crystal  system  method  remark  average defect scattering rate of 0.5 THz phonons from the force-constant difference alone [ns⁻¹]  average defect scattering rate of 1 THz phonons from the force-constant difference alone [ns⁻¹]  average defect scattering rate of 1.5 THz phonons from the force-constant difference alone [ns⁻¹]  average defect scattering rate of 2 THz phonons from the force-constant difference alone [ns⁻¹]  average defect scattering rate of 3 THz phonons from the force-constant difference alone [ns⁻¹]  average defect scattering rate of 4 THz phonons from the force-constant difference alone [ns⁻¹]
germanium-I  phosphorus interstitial, -1 charge state, 1 × 10²⁰ defects per cm³, excluding phonon scattering by free carriers  HSE06 (partly with r2SCAN force constants) + T-matrix and Boltzmann transport  the same calculation in r2SCAN missed its lab check on dopants that give free carriers; rough, as its electronic state depends on the k-points; rough, as an atom is too loosely held to be harmonic  0.045  0.90  19  100  70  34